Computed values

Pb₂Si₃C₄Ge (space group No. 119) by r2SCAN meta-GGA => calculated band gap 0.00 eV
KBi2NbO6 (space group C2/m) by DFT (PBEsol) => lowest optical phonon at the zone centre (negative if imaginary) 28.66 cm⁻¹, mean electronic relative permittivity 5.327, long-wavelength refractive index (mean over directions) 2.308
TiCrRu₂Ir₄ (space group No. 123) by r2SCAN meta-GGA (remark: doubtful: the cells may be in different spin or electronic states, so their differences needn't come from the stated change) => energy of mixing from TiCrIr6 and TiCrRu6 in the P4/mmm structure -15.48 meV/atom
SrIn₂Se₄ (space group No. 97) by optB88-vdW => hole mass (harmonic mean over directions) 0.714 m_e, shear modulus (Hill average) 16.68 GPa, Young's modulus (Hill average) 42.29 GPa, elastic constant C11 44.17 GPa, elastic constant C12 21.95 GPa
AgTlSiSe4 (space group I-4) by MS1 => energy of formation -0.28 eV/atom
In₂GaBAs₄ (space group No. 25) by PET-OMAD-S (machine-learned potential) => shear modulus (Hill average) 34.03 GPa, Young's modulus (Hill average) 87.25 GPa, Poisson's ratio (Hill average) 0.282, Vickers hardness (empirical estimate) 5.139 GPa, longitudinal speed of sound in a polycrystal 4.480 km/s, transverse speed of sound in a polycrystal 2.469 km/s
Ta₂CrFe (space group No. 225), biaxial ε_∥ = +2%, (001) plane by PET-OMat-S (machine-learned potential) => volume 14.9 Å³/atom
SrAgSn (space group No. 194) by HSE06 hybrid DFT => energy of formation -0.48 eV/atom